Computed values

| Compound | Symmetry | Case | Theory | Remark | Result |
|---|---|---|---|---|---|
| the gas-phase ion-pair formation e⁻ + GaMe(OH2) → Ga(OH2)⁺ + CH3⁻ + e⁻ | - | - | CCSD(T)//ωB97X-D3(BJ) | not checked against measurements | 0 K thermochemical limit for the reaction 7.76 eV |
| Ni2Si | Pnma | Ni-site Ti, Wyckoff 4c site of Ni, shortest interatomic distance 2.29 Å (to Si) | PBEsol + defect scattering theory | not checked against measurements | average residual resistivity per at.% over crystal directions, dilute limit 43.1 μΩ cm per at.% |
| the reaction Mo(HI)(NH)I3* → Mo(NH)I3* + HI* on Mo/N-terminated β-Mo2N(001) | - | - | harmonic transition-state theory on r2SCAN+rVV10//rev-vdW-DF2 | the same calculation in rev-vdW-DF2 missed its lab check on barriers; the program warned about an electronic state; only an estimate, as no saddle converged | log10(k_f/s⁻¹) at 200 °C 9.5; log10(k_f/s⁻¹) at 300 °C 10.0; log10(k_f/s⁻¹) at 400 °C 10.3; log10 of the backward rate constant in site⁻¹ s⁻¹ at 300 °C and unit coverages 6.6 |
| Cu2O | Pn-3m | Gd on Cu's site | r2SCAN | - | net atomic charge of Gd from Bader analysis, defect charge state +2 2.03 e |
| initially pristine (10-10) surface of β-Si3N4 in which 1.5 nitrogen atoms per nm² have each been exchanged for 3 Cl | - | cell area 1.32 nm² | rev-vdW-DF2//r2SCAN+rVV10 | a rebuilt layer, which a real surface needn't reach | vacuum level offset between the modified and unmodified surfaces (modified minus unmodified), referenced to the bulk-like region of the slab -0.10 eV |
| gas-phase reaction HfCpCl3 + Si(OH)(NH2)3 → Hf(OSi(NH2)3)CpCl2 + HCl | - | second reactant: a molecular model of a silanol on nitride; surface modeled: silicon nitride | PW6B95-D3(BJ)//ωB97X-D3(BJ) | not checked against measurements | enthalpy of reaction at 298 K -5.8 kJ/mol |
| surface-bound N2 on silicon-terminated NbSi2(10-12) | - | - | detailed balance with unit sticking on r2SCAN+rVV10//rev-vdW-DF2 | the same calculation in rev-vdW-DF2 missed its lab check on binding energies | log10 k_des (s⁻¹) at 200 °C 11.1; log10 k_des (s⁻¹) at 300 °C 11.8; log10 k_des (s⁻¹) at 400 °C 12.3 |
| freestanding ZrO2 membrane with (001) faces and 2 cation layers, derived from the polar oIII polymorph (Pca2_1) | - | polar axis [001], substitutions of 2 F for one O, 2 per side per 27 Å², surfaces named by the polarization before relaxation | HSE06 on r2SCAN+rVV10 geometries | not checked against measurements | total energy of the corresponding bulk phase relative to the bulk m-phase (P21/c) 62.7 meV per cation |
| Cl_O in free-standing monolayer SnO | - | - | rev-vdW-DF2 | - | thermodynamically stable charge state with the Fermi level at mid-gap 1 e |
| EtOH adsorbed on chlorinated monoclinic HfO2(-111), with 2.3 terminal Cl and 6.9 bridging Cl per nm² | - | undissociated, 0.76 molecules/nm² | r2SCAN+rVV10 | - | surface preparation energy (distortion to the adsorption geometry) 0.64 eV; distortion energy of the adsorbate, E_dist,ads 0.05 eV; interaction energy of the deformed adsorbate and surface -1.30 eV; nonlocal vdW term of the adsorption energy -0.28 eV |
| Cl solute at the Σ9(114)[1-10] STGB in fcc Ir | - | A = 1.25 nm² per solute | RPBE | only its sign in r2SCAN was checked against measurements; the parted cell's thin grains changed as it relaxed | Rice-Wang change in work of separation per solute atom, solute at its most stable site on either fracture surface (negative if embrittling) -4.55 eV |
| gas-phase ion-pair formation e⁻ + cyclopentanone → C5H7O⁺ (SMILES O=C1[CH]CCC1) (rearranged) + H⁻ + e⁻ | - | - | r2SCAN-D4//ωB97X-D3(BJ) | not checked against measurements | 0 K thermochemical limit for the reaction 10.66 eV |
| 3-layer stack of InSe in AbbA CaaC AbbA stacking | - | site letters run upward through the stack, cations lowercase and anions uppercase | r2SCAN+rVV10 | - | in-plane lattice constant held at the single-layer value 4.005 Å |
| reaction [Hf(OH)4(H2O)2] + HCO3⁻ + H⁺ ⇌ [Hf(CO3)(OH)2(H2O)3] + H2O in aqueous solution | - | ligand, in any protonation state: carbonate | r2SCAN-D4/SMD//B3LYP-D4 with 12 explicit outer waters | not checked against measurements, and ωB97M-V/SMD's mean absolute error on binding constants is 1.8 log units | logarithm of the equilibrium constant (log_10 K) at 25 °C 9.1 |
| HfO2 in the polar orthorhombic phase (space group Pca2_1, No. 29) with uncompensated V_O on 1.56% of O sites | - | in-plane lattice fixed to that of the (001)-oriented polar phase under -2% biaxial strain, own lowest-energy orientation, Hf32O63 supercell | LDA | not checked against measurements | theoretical bandgap energy (counting any defect levels) 1.6 eV |
| the reaction OSiO* → SiO* + O* on Al/Co-terminated CoAl(110) | - | - | RPBE//rev-vdW-DF2 | not checked against measurements | reaction energy with each species adsorbed separately 0.45 eV |
| dissociative attachment process e + CFClBr → F + CClBr⁻ in the gas phase | - | - | B2GP-PLYP-D3(BJ)//ωB97X-D3(BJ) | not checked against measurements | 0 K thermochemical limit for the reaction 2.41 eV |
| the reaction Al(CH3)F* → Al(CH3)* + F* on W(110) | - | - | RPBE//rev-vdW-DF2 | - | E_a from the adsorbed reactant 0.42 eV |
| 1-methoxy-2-methyl-2-propanol adsorbed on α-cristobalite SiO2(101) with 4.9 single silanols per nm² | - | undissociated, 0.61 molecules/nm² | ωB97M-V//r2SCAN+rVV10 | the same calculation in r2SCAN+rVV10 missed its lab check | electronic adsorption energy ΔE_ads, exothermic negative -1.08 eV |
| Nb | Im-3m | Si on Nb's site next to a vacancy of Nb, in the lowest form on its migration path | PBEsol | this method missed its lab check | relaxation volume ΔV_rel -13.5 Å^3 |
| In-Zn-O in the amorphous phase (In:Zn at. ratio 2:1) | - | O atom (bonded to 3 In and 1 Zn at 1.94 to 2.24 Å), non-defective cell, melt-quench realization 2 | r2SCAN | such values missed their lab check; a learned potential made the glass | ¹⁷O quadrupolar coupling constant C_Q -1.70 MHz; η (EFG) 0.60 |
| In-Zn-O in the amorphous phase (In:Zn at. ratio 1:1) | - | O atom (bonded to 4 In; 2.58 Å from the defect) at an O vacancy (charge 0; the missing O was bonded to 3 In and 1 Zn; nearest metals Zn at 1.9 Å, In at 2.1 Å, In at 2.2 Å, In at 2.7 Å and Zn at 3.3 Å) | r2SCAN | such values missed their lab check; a learned potential made the glass; the structure isn't a minimum in HSE06; it may ionize in a larger cell | ¹⁷O quadrupolar coupling constant C_Q 3.23 MHz; η (EFG) 0.15 |
| an As dangling bond (backed by one As, one Ga and one In) near the interface of Al2O3 on As-terminated In0.5Ga0.5As(001) | - | 1.3 Å into the In0.5Ga0.5As from interface 1, the upper As-terminated (001) face of In0.5Ga0.5As against Al2O3, total charge +1, reaction: As-H + H on an anion → bare As + H2 | HISS | one path at one site in one model; the reactants have a lower arrangement; a lower spin state wasn't relaxed; not checked against measurements | activation energy of the forward reaction 1.15 eV; total-energy change from initial to final state -0.26 eV |
| dissociative electron attachment to gas-phase AlOF yielding F⁻ and AlO | - | - | r2SCAN-D4//ωB97X-D3(BJ) | not checked against measurements | 0 K thermochemical limit for the reaction 2.51 eV |
| amorphous In-Ga-Zn-O (In:Ga:Zn = 3:1:2) | - | O atom (bonded to 2 In and 1 Ga; 1.75 Å from the defect) at interstitial H (charge +1; as a hydroxyl; nearest metals In at 2.5 Å, Zn at 2.5 Å, Zn at 2.5 Å, Ga at 2.7 Å and Ga at 3.0 Å) | r2SCAN | not checked against measurements; a learned potential made the glass; without the cell's charged background, about 0.2 eV higher per unit of positive charge; with the core hole its sign may differ | initial-state O 1s core-level shift (CLS) from the mean O binding energy in the defect-free film -0.15 eV; defect-induced initial-state shift in the O 1s binding energy of the same atom 0.18 eV |
| amorphous In-Ga-Zn oxide (In:Ga:Zn = 1:1:4) | - | random O atom, defect-free | LAK with a full core hole on r2SCAN geometries | such values missed their lab check; a learned potential made the glass | site-to-site variation (1σ) in the O K-edge XAS centroid energy across 32 sites 0.29 eV; spectral centroid E_c of the O K-edge absorption over 528–548 eV at 1 eV broadening, calibrated using the measured ZnO peak and averaged over the 6 sites with 1 Ga + 2 Zn coordination 538.59 eV; spectral centroid E_c of the O K-edge absorption over 528–548 eV at 1 eV broadening, calibrated using the measured ZnO peak and averaged over the 4 sites with 1 Ga + 3 Zn coordination 538.75 eV; 4-site mean of the normalised first moment M_1/M_0 of the O K-edge XAS for absorbers bonded to 1 In, 1 Ga and 1 Zn (528–548 eV integration window, 1 eV broadening, calibrated against the measured ZnO peak) 538.47 eV; spectral centroid E_c of the O K-edge absorption over 528–548 eV at 1 eV broadening, calibrated using the measured ZnO peak and averaged over the 4 sites with 1 In + 3 Zn coordination 538.55 eV; O K-edge XAS centroid (528–548 eV, 1 eV broadening, calibrated to the measured ZnO peak, averaged over the 4 O sites bonded to 4 Zn) 538.64 eV |
| cation-deficient wurtzite AlN with 2.08% of cation sites vacant to compensate Si on 6.25% of cation sites | - | (0001)-oriented film at +2% biaxial strain, single Al44Si3N48 special quasirandom structure, monodomain | PBEsol | the same calculation in r2SCAN+rVV10 missed its lab check | piezoelectric strain coefficient d33,f of a clamped thin film, normal to the film plane 7.08 pm/V |
| gas-phase dissociative ionization e⁻ + Zr(NMe2)(OH) → Zr(NMe2) + OH⁺ + 2 e⁻ | - | - | ωB97M-V//ωB97X-D3(BJ) | not checked against measurements; a ground state's spin is unsure; spin-contaminated | 0 K thermochemical limit for the reaction 18.41 eV |
| the reaction Al(C2H5)F* → AlF* + C2H5* on Al/Ir-terminated IrAl(110) | - | - | r2SCAN+rVV10//rev-vdW-DF2 | the same calculation in rev-vdW-DF2 missed its lab check | E_a from the adsorbed reactant 0.72 eV |
| ZnEt2 adsorbed on Ge(100)-(2×1), with one OH and one H on each dimer, and every OH on the same side of the row | - | coverage 0.78 per nm², reacted: split into ZnC2H6O (with OH from the surface, on O) and C2H5 (on Ge), 1 Zn-C bond opened | HSE06-D3//r2SCAN+rVV10 | not checked against measurements; other products may be lower | adsorption energy with surface reaction, referenced to the gas-phase molecule (exothermic negative) -1.59 eV |
| gaseous TaClBr2 | - | name: dibromochlorotantalum | ωB97M-V//ωB97X-D3(BJ) | not checked against measurements | anion vertical detachment energy 1.88 eV |
| fcc Al(100) under a thin melt-quenched TiN layer | - | layer of 44 atoms per nm², mean of 2 samples, 128 Å² surface cell | PBEsol + Boltzmann transport | the same calculation in r2SCAN missed its lab check; a learned potential made the layer; so thin a layer can crystallize, which makes the result depend on the cell | non-specularity 1 − p of electron scattering (0 if specular) 0.877; resistivity size-effect coefficient per surface, Δρ × t, thick-film limit 9.28 μΩ cm nm |